Simulation summary

CaHg₃ [P6₃/mmc] by DFT (r2SCAN) => optical absorption per unit volume of a small spherical particle in water between 400 and 700 nm 20 μm²/μm³, optical absorption per unit volume of a small spherical particle in water between 700 and 1350 nm 4.4 μm²/μm³
AuSi₃Y [P2/m] by DFT (r2SCAN) => optical absorption per unit volume of a small spherical particle in water between 400 and 700 nm 11 μm²/μm³, optical absorption per unit volume of a small spherical particle in water between 700 and 1350 nm 4.8 μm²/μm³
AsNbTi [Pnma] by DFT (r2SCAN) => optical absorption per unit volume of a small spherical particle in water between 400 and 700 nm 13 μm²/μm³, optical absorption per unit volume of a small spherical particle in water between 700 and 1350 nm 4.5 μm²/μm³
AgLa₂Pt₄Zn₃ [P4̄m2] by DFT (r2SCAN) => optical absorption per unit volume of a small spherical particle in water between 400 and 700 nm 19 μm²/μm³, optical absorption per unit volume of a small spherical particle in water between 700 and 1350 nm 5.2 μm²/μm³
Ag₃MgSe₆Y₂ [C2/m] by DFT (r2SCAN) => optical absorption per unit volume of a small spherical particle in water between 400 and 700 nm 3.0 μm²/μm³, optical absorption per unit volume of a small spherical particle in water between 700 and 1350 nm 9.3 μm²/μm³
ordered BaPt₃Ga₀.₅Al₀.₅ [R3̄m] by DFT (r2SCAN) => optical absorption per unit volume of a small spherical particle in water between 400 and 700 nm 15 μm²/μm³, optical absorption per unit volume of a small spherical particle in water between 700 and 1350 nm 4.6 μm²/μm³
LaPtSn₃ [Cmmm] by DFT (r2SCAN) => optical absorption per unit volume of a small spherical particle in water between 400 and 700 nm 15 μm²/μm³, optical absorption per unit volume of a small spherical particle in water between 700 and 1350 nm 4.9 μm²/μm³
Mg2Pt9Au [P4/mmm] by DFT (r2SCAN) => optical absorption per unit volume of a small spherical particle in water between 400 and 700 nm 16 μm²/μm³, optical absorption per unit volume of a small spherical particle in water between 700 and 1350 nm 2.9 μm²/μm³
Ga₅MgPt [P4/mmm] by DFT (r2SCAN) => optical absorption per unit volume of a small spherical particle in water between 400 and 700 nm 9.4 μm²/μm³, optical absorption per unit volume of a small spherical particle in water between 700 and 1350 nm 2.4 μm²/μm³
Al₄Au₂GaLa [P4/nmm] by DFT (r2SCAN) => optical absorption per unit volume of a small spherical particle in water between 400 and 700 nm 13 μm²/μm³, optical absorption per unit volume of a small spherical particle in water between 700 and 1350 nm 7.5 μm²/μm³
AuMg₅Rh₄ [P4/mmm] by DFT (r2SCAN) => optical absorption per unit volume of a small spherical particle in water between 400 and 700 nm 23 μm²/μm³, optical absorption per unit volume of a small spherical particle in water between 700 and 1350 nm 5.0 μm²/μm³
MoCr2C [Cmcm] by DFT (r2SCAN) => optical absorption per unit volume of a small spherical particle in water between 400 and 700 nm 9.5 μm²/μm³, optical absorption per unit volume of a small spherical particle in water between 700 and 1350 nm 3.5 μm²/μm³
ordered W₀.₅Mo₀.₅Si₂ [P4/mmm] by DFT (r2SCAN) => optical absorption per unit volume of a small spherical particle in water between 400 and 700 nm 3.1 μm²/μm³, optical absorption per unit volume of a small spherical particle in water between 700 and 1350 nm 1.3 μm²/μm³
Mg4Pd3In8 [P-4m2] by DFT (r2SCAN) => optical absorption per unit volume of a small spherical particle in water between 400 and 700 nm 9.6 μm²/μm³, optical absorption per unit volume of a small spherical particle in water between 700 and 1350 nm 1.5 μm²/μm³
V5Ru3 [Cmmm] by DFT (r2SCAN) => optical absorption per unit volume of a small spherical particle in water between 400 and 700 nm 7.4 μm²/μm³, optical absorption per unit volume of a small spherical particle in water between 700 and 1350 nm 3.0 μm²/μm³
LiAm2O3 [Immm] by DFT (r2SCAN) => optical absorption per unit volume of a small spherical particle in water between 400 and 700 nm 14 μm²/μm³, optical absorption per unit volume of a small spherical particle in water between 700 and 1350 nm 13 μm²/μm³
Mg₂Rh₉Zn [P4/mmm] by DFT (r2SCAN) => optical absorption per unit volume of a small spherical particle in water between 400 and 700 nm 11 μm²/μm³, optical absorption per unit volume of a small spherical particle in water between 700 and 1350 nm 2.0 μm²/μm³
CaLa₃Pt₂ [Pmc2₁] by DFT (r2SCAN) => optical absorption per unit volume of a small spherical particle in water between 400 and 700 nm 26 μm²/μm³, optical absorption per unit volume of a small spherical particle in water between 700 and 1350 nm 6.3 μm²/μm³
Ni₄Y₃Zn₇ [C2/m] by DFT (r2SCAN) => optical absorption per unit volume of a small spherical particle in water between 400 and 700 nm 18 μm²/μm³, optical absorption per unit volume of a small spherical particle in water between 700 and 1350 nm 4.5 μm²/μm³
N₃Sc₁₀Sn₄ [I4/mmm] by DFT (r2SCAN) => optical absorption per unit volume of a small spherical particle in water between 400 and 700 nm 16 μm²/μm³, optical absorption per unit volume of a small spherical particle in water between 700 and 1350 nm 6.4 μm²/μm³
CaIn₆Ir₆ [Immm] by DFT (r2SCAN) => optical absorption per unit volume of a small spherical particle in water between 400 and 700 nm 21 μm²/μm³, optical absorption per unit volume of a small spherical particle in water between 700 and 1350 nm 5.5 μm²/μm³
ε-tricopper antimonide by DFT (r2SCAN) => optical absorption per unit volume of a small spherical particle in water between 400 and 700 nm 12 μm²/μm³, optical absorption per unit volume of a small spherical particle in water between 700 and 1350 nm 4.0 μm²/μm³
CoMnRuSn [F4̄3m] by DFT (r2SCAN) => optical absorption per unit volume of a small spherical particle in water between 400 and 700 nm 10 μm²/μm³, optical absorption per unit volume of a small spherical particle in water between 700 and 1350 nm 5.0 μm²/μm³
B₄LuTa [Immm] by DFT (r2SCAN) => optical absorption per unit volume of a small spherical particle in water between 400 and 700 nm 15 μm²/μm³, optical absorption per unit volume of a small spherical particle in water between 700 and 1350 nm 4.7 μm²/μm³
B₂FeMn₂ [Cmmm] by DFT (r2SCAN) => optical absorption per unit volume of a small spherical particle in water between 400 and 700 nm 17 μm²/μm³, optical absorption per unit volume of a small spherical particle in water between 700 and 1350 nm 4.1 μm²/μm³
TiZnSn [Cmmm] by DFT (r2SCAN) => optical absorption per unit volume of a small spherical particle in water between 400 and 700 nm 13 μm²/μm³, optical absorption per unit volume of a small spherical particle in water between 700 and 1350 nm 5.2 μm²/μm³
Br₄CrTl₂ [I4/mmm] by r2SCAN+U+rVV10 => optical absorption per unit volume of a small spherical particle in water between 400 and 700 nm 1.7 μm²/μm³, optical absorption per unit volume of a small spherical particle in water between 700 and 1350 nm 5.7 μm²/μm³
AuPdPtZn₃Zr₃ [P6̄] by DFT (r2SCAN) => optical absorption per unit volume of a small spherical particle in water between 400 and 700 nm 15 μm²/μm³, optical absorption per unit volume of a small spherical particle in water between 700 and 1350 nm 4.7 μm²/μm³
Ba₂CaLaS₄ [P2/m] by r2SCAN+rVV10 => optical absorption per unit volume of a small spherical particle in water between 400 and 700 nm 2.2 μm²/μm³, optical absorption per unit volume of a small spherical particle in water between 700 and 1350 nm 24 μm²/μm³
AgAu₅Zn₆ [Cmmm] by DFT (r2SCAN) => optical absorption per unit volume of a small spherical particle in water between 400 and 700 nm 17 μm²/μm³, optical absorption per unit volume of a small spherical particle in water between 700 and 1350 nm 1.2 μm²/μm³
Ba2Au4ZnIn3 [P-4m2] by DFT (r2SCAN) => optical absorption per unit volume of a small spherical particle in water between 400 and 700 nm 24 μm²/μm³, optical absorption per unit volume of a small spherical particle in water between 700 and 1350 nm 4.8 μm²/μm³
BaCuSe₄Te₂ [I4̄2m] by r2SCAN+rVV10 => optical absorption per unit volume of a small spherical particle in water between 400 and 700 nm 19 μm²/μm³, optical absorption per unit volume of a small spherical particle in water between 700 and 1350 nm 7.0 μm²/μm³